First-principles data

Fr6Te2SeS in P3 by hybrid DFT (HSE06) (remark: doubtful: it includes the strain energy of another functional's geometry) → energy relative to the composition-weighted average of Fr₃TeSe and Fr₃TeS in their P-6 forms 2.649 meV/atom